Calculated properties

Formula & Method & Remark & Log10 of an upper bound on the high-pressure rate constant in s⁻¹ (200 °C) & Log10 of an upper bound on the high-pressure rate constant in s⁻¹ (300 °C) & Log10 of an upper bound on the high-pressure rate constant in s⁻¹ (400 °C) \\
\hline
gas-phase reaction HfCpF3 → HfCpF2 + F & a collision-limit estimate on r2SCAN-D4//PBE0-D3(BJ) & not checked against measurements & -52.9 & -40.5 & -31.7 \\